DFT results

| compound | symmetry | system | functional | remark | result |
|---|---|---|---|---|---|
| Hg8SeTe7 | P-42m, No. 111 | Te-site Sb (site 2 of 4), 1 in every 14 substituted | SCAN+rVV10 | - | energy of substitution 0.53 eV |
| NaLiZnO2 | C2/m, No. 12 | (1 0 0) facet, 21.1-Å-thick slab | DFT (LDA) | - | VBM depth below vacuum 4.32 eV |
| Ru4Ge3Si3 | C2, No. 5 | neutral Si-on-Ru antisite (site 3 of 5), 40-atom host supercell | DFT (r2SCAN) | - | mean radial displacement of the defect's first coordination shell (positive outward) 0.106 angstrom; maximum host-atom displacement 0.817 angstrom |
| Y2Cu2Ga | C2/c, No. 15 | (0 1 0) facet, 10.8-Å-thick slab | hybrid DFT (HSE06) | - | work function 3.32 eV |
| Ta3Mo4Cr | P4/mmm, No. 123 | (1 1 0) facet, 11.1-Å-thick slab | hybrid DFT (HSE06) | - | calculated band gap E_g 0.00 eV |
| Mg3In2SnO8 | Cm, No. 8 | neutral missing Mg atom (site 1 of 3), 28-atom host supercell | AM05 | doubtful | calculated largest energy gap near the Fermi level 1.373 eV |
| cubic pyrochlore calcium pyrotantalate | - | Ca-site Fe, 1 in every 8 substituted | hybrid DFT (HSE06) | doubtful | calculated largest energy gap near the Fermi level 2.578 eV |
| SrBeAsH | P3m1, No. 156 | - | DFT-PBEsol | - | minimum optical phonon frequency ω_min at the Γ point (imaginary modes negative) 148.3 cm^-1 |
| Ba4InO | I41/a | - | hybrid DFT (HSE06) | - | DOS near E_F (about ±0.4 eV) 0.775 states/eV per atom |
| TiWN | I4_1md, No. 109 | - | rev-vdW-DF2 | doubtful: it includes the strain energy of another functional's geometry | E_form -0.93 eV/atom |
| hexagonal YGaO3 | P63cm | Ta substituting for Ga, 1 in 6 | DFT (r2SCAN) | - | energy of substitution -0.64 eV |
| Cd5S3Se2 | C2, No. 5 | - | WC | - | calculated largest energy gap near the Fermi level 0.815 eV; calculated HOMO-LUMO energy gap ΔE_HL 0.815 eV |